DFT results

Calculations on tetragonal TiSn2O6 (space group P4_2/mnm, No. 136) with r2SCAN+rVV10 yield a density ρ of 6.14 g/cm3, a decomposition energy (negative if stable) of 31 meV per atom and a cohesive energy per atom of 5.61 eV atom⁻¹.

Calculations on 1T''-NbTe2 with r2SCAN+rVV10 yield a density ρ of 7.23 g/cm3, a decomposition energy (negative if stable) of -52 meV per atom, a cohesive energy per atom of 4.47 eV atom⁻¹ and a density of states at the Fermi level of 0.37 per eV per atom. Experimentally, it has a density of 7.6 g/cm³.

Calculations on orthorhombic VNiB (space group Cmcm, No. 63) with r2SCAN meta-GGA yield a density ρ of 7.04 g/cm3, a decomposition energy (negative if stable) of 43 meV per atom, a cohesive energy per atom of 5.75 eV atom⁻¹ and a density of states at the Fermi level of 0.61 per eV per atom.

Calculations on Na2CdS2 (space group Ibam) with r2SCAN+rVV10 yield a density ρ of 3.22 g/cm3, a decomposition energy (negative if stable) of 48 meV per atom and a cohesive energy per atom of 3.01 eV atom⁻¹.

Calculations on monoclinic RuGa15Ge4Sb8Te4 (space group Cm, No. 8) with r2SCAN+rVV10 yield a density ρ of 5.60 g/cm3, a decomposition energy (negative if stable) of 107 meV per atom and a cohesive energy per atom of 3.30 eV atom⁻¹.

Calculations on monoclinic Zn2As2O7 (space group C2/c, No. 15) with r2SCAN meta-GGA yield a density ρ of 4.84 g/cm3, a decomposition energy (negative if stable) of 0 meV per atom and a cohesive energy per atom of 4.08 eV atom⁻¹.

With r2SCAN meta-GGA, we obtain for Co4SnSb12 (space group Im-3) a density ρ of 7.90 g/cm3, a decomposition energy (negative if stable) of 86 meV per atom, a cohesive energy per atom of 3.15 eV atom⁻¹ and a density of states at the Fermi level of 0.36 per eV per atom.

With r2SCAN+rVV10, we obtain for orthorhombic Ca3BiAs (space group Pmmn, No. 59) a density ρ of 4.44 g/cm3, a decomposition energy (negative if stable) of -5 meV per atom and a cohesive energy per atom of 3.68 eV atom⁻¹.

With r2SCAN meta-GGA, we obtain for orthorhombic In2HfO5 (space group Cmcm, No. 63) a density ρ of 7.09 g/cm3, a decomposition energy (negative if stable) of 75 meV per atom and a cohesive energy per atom of 5.68 eV atom⁻¹.

With r2SCAN meta-GGA, we obtain for tetragonal BaSm2FeS5 (space group I4/mcm, No. 140) a density ρ of 5.30 g/cm3 and a decomposition energy (negative if stable) of 30 meV per atom.

Calculations on tetragonal BaNi2P2 (space group I4/mmm, No. 139) with r2SCAN meta-GGA yield a density ρ of 5.72 g/cm3, a decomposition energy (negative if stable) of -5 meV per atom, a cohesive energy per atom of 4.51 eV atom⁻¹ and a density of states at the Fermi level of 0.66 per eV per atom.

Calculations on tetragonal La4Mg (space group I4/mmm, No. 139) with r2SCAN meta-GGA yield a density ρ of 5.38 g/cm3, a decomposition energy (negative if stable) of -14 meV per atom, a cohesive energy per atom of 3.55 eV atom⁻¹ and a density of states at the Fermi level of 0.90 per eV per atom.

Calculations on orthorhombic LuMnSn2 (space group Pbam, No. 55) with r2SCAN meta-GGA yield a density ρ of 8.81 g/cm3, a decomposition energy (negative if stable) of -21 meV per atom, a cohesive energy per atom of 3.93 eV atom⁻¹ and a density of states at the Fermi level of 0.46 per eV per atom.

Calculations on monoclinic Ga4SnO8 (space group C2/m, No. 12) with r2SCAN meta-GGA yield a density ρ of 5.81 g/cm3, a decomposition energy (negative if stable) of 10 meV per atom and a cohesive energy per atom of 4.90 eV atom⁻¹.

With r2SCAN meta-GGA, we obtain for CaNiAl9 (space group P63/mmc) a density ρ of 2.93 g/cm3, a decomposition energy (negative if stable) of 2 meV per atom, a cohesive energy per atom of 3.80 eV atom⁻¹ and a density of states at the Fermi level of 0.29 per eV per atom.

With r2SCAN+U, we obtain for triclinic Ca16Cr15SeO48 (space group P-1, No. 2) a density ρ of 4.47 g/cm3 and a decomposition energy (negative if stable) of 54 meV per atom.

With r2SCAN meta-GGA, we obtain for monoclinic Mn2Al2Sb (space group C2/m, No. 12) a density ρ of 5.43 g/cm3, a decomposition energy (negative if stable) of 274 meV per atom, a cohesive energy per atom of 3.26 eV atom⁻¹ and a density of states at the Fermi level of 0.29 per eV per atom.

With r2SCAN meta-GGA, we obtain for orthorhombic Er2Co2Sn (space group Cmmm, No. 65) a density ρ of 9.42 g/cm3, a decomposition energy (negative if stable) of 44 meV per atom and a density of states at the Fermi level of 0.31 per eV per atom.

With r2SCAN+rVV10, we obtain for tetragonal CuTlAs (space group P4/nmm, No. 129) a density ρ of 8.92 g/cm3, a decomposition energy (negative if stable) of 11 meV per atom, a cohesive energy per atom of 3.20 eV atom⁻¹ and a density of states at the Fermi level of 0.38 per eV per atom.

With r2SCAN+U, we obtain for monoclinic SrLaFeSnO6 (space group Pc, No. 7) a density ρ of 6.45 g/cm3 and a decomposition energy (negative if stable) of 24 meV per atom.

Calculations on tetragonal Li2HgSiSe4 (space group I-42m, No. 121) with r2SCAN meta-GGA yield a density ρ of 4.83 g/cm3, a decomposition energy (negative if stable) of -13 meV per atom and a cohesive energy per atom of 3.14 eV atom⁻¹.

Calculations on orthorhombic Ag3B5O9 (space group P2_12_12_1, No. 19) with r2SCAN meta-GGA yield a density ρ of 4.96 g/cm3, a decomposition energy (negative if stable) of -3 meV per atom and a cohesive energy per atom of 5.79 eV atom⁻¹.

Calculations on cubic MgO (space group Fm-3m, No. 225) with r2SCAN+U yield a density ρ of 3.60 g/cm3 and a decomposition energy (negative if stable) of -1570 meV per atom. Measurements on it find a density of 3.58 g/cm³ (periclase, 298 K).

With r2SCAN meta-GGA, we obtain for orthorhombic HfZnAl (space group Imma, No. 74) a density ρ of 9.09 g/cm3, a decomposition energy (negative if stable) of -7 meV per atom, a cohesive energy per atom of 4.27 eV atom⁻¹ and a density of states at the Fermi level of 0.51 per eV per atom.